1. Ca6Au5 (Immm): r2SCAN meta-GGA density 7.25 g/cm³, energy above competing phases 52 meV/atom, cohesive energy 3.45 eV/atom, states at Fermi level 0.73 per eV per atom
2. YIn3N4 (Cm): r2SCAN meta-GGA net moment 0.00 μB/atom
3. orthorhombic Sr2Si (Pnma): HSE06 hybrid DFT net moment 0.00 μB/atom
4. WFe14Al (P4/mmm): r2SCAN meta-GGA largest atomic moment 2.84 μB, magnetisation 2.07 T, size of the spin polarisation at Fermi level 31 %, lead of parallel spins over the best other order 92 meV per magnetic atom
5. CsTlSe2 (C2/c): r2SCAN meta-GGA net moment 0.00 μB/atom
6. TaNiH3 (Cmcm): the RPA on the volume (on r2SCAN's orbitals) volume by the RPA 7.09 Å³ per atom
7. YTa3C4 (Cmmm): r2SCAN meta-GGA energy of formation -0.63 eV/atom
8. inverse perovskite Ti3InC, double counting: fixed, bands: r2scan, kelvin: 600: r2SCAN+DMFT at 600 K with a fixed double counting, paramagnetic paramagnet's gap by DMFT 0.0 eV, mass enhancement by DMFT 1.25, paramagnet's largest lasting local moment along one axis by DMFT 0.16 μB, largest instantaneous local moment along one axis by DMFT 1.58 μB